Formula & System & Functional & Remark & Barrier along the proposed path, relative to the gas-phase reactant [eV] \\
\hline
O₃(ads) → O₂(ads) + O(ads) on Ru(101̄5) with 0.6 nm⁻² of preadsorbed para-cymene & 1.69 nm² cell, cymene: p-cymene & r²SCAN+rVV10//rev-vdW-DF2 & the same calculation in rev-vdW-DF2 missed its lab check on clean surfaces' barriers; the search may have missed a lower arrangement of the layer; no saddle, as the path falls straight to the products; a reactant or product has no intact minimum & -4.25 \\
the reaction SiH4* → SiH3* + H* on Ir(211) precovered with 3.7 Si per nm² & 1.09 nm² cell & optB88-vdW//rev-vdW-DF2 & the same calculation in rev-vdW-DF2 missed its lab check on clean surfaces' barriers; no saddle was found on the path; a reactant or product has no intact minimum; further bonds break past the saddle & -0.20 \\
bond-breaking step MoO₂I₂* → MoO₂I* + I* on silicon-precovered molybdenum (110), 10.7 Si nm⁻² & 1.12 nm² surface supercell & rev-vdW-DF2 & this method missed its lab check on clean surfaces' barriers; no saddle, and the path may rise further; a reactant or product has no intact minimum & -3.26 \\
reaction Co(iPr-amd)2* → Co(iPr-amd)* + iPr-amd* on Co/Si-terminated CoSi(100) precovered with 5.1 Cl per nm² & 1.56 nm² cell, iPr-amd: N,N'-diisopropylacetamidinate & rev-vdW-DF2 & this method missed its lab check on clean surfaces' barriers; the surface itself rearranges; the layer rearranges into a higher form than its reference, and a lower one may exist; a lower path may have been missed; no saddle was found on the path & -0.33 \\